transition-state theory on PBEsol gives an individual Sn adatom at the Ru(0001) B-step with triangular microfacets (remark: the same calculation in r2SCAN+rVV10 missed its lab check on barriers; the prefactor is assumed, and may be tenfold off) a rate per path of descending the step by exchange (25 °C) of 0.0031 s⁻¹, a rate per path of descending the step by exchange (100 °C) of 2.8 s⁻¹, a rate per path of descending the step by exchange (250 °C) of 6300 s⁻¹ and a rate per path of descending the step by exchange (400 °C) of 460000 s⁻¹.